First-principles data

When InAl2P2As [P3m1] (on the lattice of GaAl2P2As) is calculated with ωB97X, the calculated VBM–CBM gap is 6.37 eV.

We ran DFT-LDA on Mg4Nb2Pd3Au3 [I4/mmm] (remark: doubtful: it includes the strain energy of another functional's geometry) and found that its formation energy from the elements is -0.50 eV/atom.

When AgCu6Ge [P-6m2] is calculated with r²SCAN+rVV10, the D(E) averaged from about 0.2 eV below to about 0.2 eV above E_F is 0.284 states/eV per atom.

We ran r²SCAN+D3(BJ)-ATM on cubic spinel MgV2O4 (remark: not the ground state) and found that its net magnetic moment μ is 0.57 μB per atom.

When CuAgAl2S2Se2 [P1] is calculated with r²SCAN (remark: without LO-TO splitting), the highest phonon wavenumber at q = 0 (without LO–TO splitting) is 434 cm⁻¹.

When BaPdCuGa [R3m] is calculated with HSE, the c13 is 23.11 GPa, the c33 is 79.11 GPa, the c44 is 9.58 GPa, the polycrystalline Poisson's ratio ν (Hill average) is 0.338, the longitudinal wave speed c_L in a polycrystal is 3.456 km s⁻¹ and the speed of sound (shear waves, polycrystal) is 1.710 km s⁻¹.

We ran AM05 on CsInS2 [R-3m] (remark: without LO-TO splitting) and found that its highest phonon wavenumber at q = 0 (without LO–TO splitting) is 273 cm⁻¹.

When Te2P2Se [R-3m] is calculated with r²SCAN+D3(BJ), the conduction-band effective mass is 0.08 mₑ.

When NaC [P-62m] is calculated with r²SCAN, the ρ is 1.791 g/cc, the average nearest-neighbor distance ⟨d_NN⟩ is 1.958 Å, the lattice parameter along the a axis is 6.672 Å, the lattice parameter c is 5.051 Å and the mean Na-site bond distance (CN = 6) is 2.677 Å. Experiment gives NaC (tetragonal, I41/acd) a density of 1.575 g/cm³.

We ran PBEsol+D3(BJ) on Mg2CdZnO4 [P-4m2] and found that its conduction-band effective mass is 0.24 mₑ.

When VW [Cmmm] is calculated with r²SCAN, the electron-phonon resistivity at 300 K is 8.9 micro-ohm cm.

We ran GGA-PBEsol on Zn4STe3 [I-42m] and found that its conduction-band effective mass is 0.10 mₑ.

When CoNi5 [P4/mmm] (under uniaxial strain of +1.6% in the [110] direction) is calculated with r²SCAN, the lattice parameter along the a axis is 2.463 Å, the lattice parameter c is 10.48 Å, the ρ is 9.206 g/cc, the average nearest-neighbor distance ⟨d_NN⟩ is 2.448 Å, the distance from nickel to the closest atom in its first coordination shell is 2.440 Å and the d_max from Ni to its first coordination shell is 2.489 Å.

We ran r²SCAN on IrC [P63/mmc] and found that its D(E) averaged from about 0.2 eV below to about 0.2 eV above E_F is 0.752 states/eV per atom and its mean Fermi speed is 3.673 10⁵ m/s.

When Cu2CaGeS2Te2 [Fmm2] is calculated with evGW0@r²SCAN, the calculated VBM–CBM gap is 1.71 eV.

When NaSr2LaSe4 [P2/m] is calculated with MS0, the conduction-band effective mass is 0.51 mₑ.

When HgGaAlTe3Se [P1] is calculated with GGA-PBEsol, the incompressibility is 31 GPa.

When Ga5PAsSb3 [Imm2] is calculated with PET-OMAD-S (machine-learned potential), the formation energy from the elements is -0.18 eV/atom.

When V2Pd8NiRu [C2/m] (+1.6% uniaxial strain along [010]) is calculated with GGA-PBEsol, the average volume per atom is 13.8 Å^3/atom.

We ran DSH on Mg2CdZnS4 [P-42m] and found that its calculated minimum direct energy gap is 4.197 eV.

We ran SevenNet-0 (machine-learned potential) on hR24-WB3 [R-3m] and found that its formation energy from the elements is -0.32 eV/atom.

We ran r²SCAN on Ta [Im-3m] (biaxial ε_∥ = -1.5%, (111) plane) and found that its lattice parameter along the a axis is 3.292 Å, its ρ is 16.86 g/cc, its average nearest-neighbor distance ⟨d_NN⟩ is 2.831 Å, its distance from tantalum to the closest atom in its first coordination shell is 2.831 Å, its d_max from Ta to its first coordination shell is 2.909 Å and its out-of-plane strain ε_⊥ for the (111) orientation is 1.579 %. In experiments on unstrained Ta (Im-3m), the density is 16.6 g/cm³ (bulk). In experiments on unstrained Ta (bcc, Im-3m), a = 3.3 Å (298 K).

When TeBr3 [Cm] is calculated with HSE06+D3, the calculated minimum direct energy gap is 2.931 eV.

We ran GGA-PBEsol on NbV5N3 [Cm] and found that its longitudinal wave speed c_L in a polycrystal is 8.459 km s⁻¹, its speed of sound (shear waves, polycrystal) is 4.696 km s⁻¹ and its Θ_D (elastic) is 706.8 K.

We ran HSE on Y4HfZrZn6 [C2/m] and found that its formation energy from the elements is -0.28 eV/atom.

When RbNa2AgO2 [Pnnm] is calculated with DFT-LDA, the average volume per atom is 17.7 Å^3/atom.

We ran GGA-PBEsol on Cu2Sc2SO3 [Cm] and found that its lowest q = 0 optical phonon frequency ν_opt (minus sign if imaginary) is 70.70 cm⁻¹.

We ran r²SCAN on InGaAl4As6 [P3m1] and found that its formation energy from the elements is -0.54 eV/atom.

We ran PBEsol+D3(BJ) on Al2NP [R3m] (at a pressure of 2.5 GPa) and found that its average volume per atom is 14.3 Å^3/atom.

We ran r²SCAN on CuAgZnSnS4 [I-4] (remark: without LO-TO splitting) and found that its highest phonon wavenumber at q = 0 (without LO–TO splitting) is 335 cm⁻¹.

We ran PET-MAD-S 1.6+D3(BJ) (machine-learned potential) on CdHg5S4Te2 [P3m1] (under uniaxial strain of +2% in the [11-20] direction) (remark: without LO-TO splitting) and found that its highest phonon wavenumber at q = 0 (without LO–TO splitting) is 279 cm⁻¹.

When YVN2 [R-3m] is calculated with GGA-PBEsol, the D(E) averaged from about 0.2 eV below to about 0.2 eV above E_F is 0.493 states/eV per atom, the mean Fermi speed is 2.946 10⁵ m/s, the G_Hill is 152.9 GPa, the Hill Young's modulus E_H is 377.9 GPa, the c11 is 404.7 GPa and the c12 is 133.1 GPa.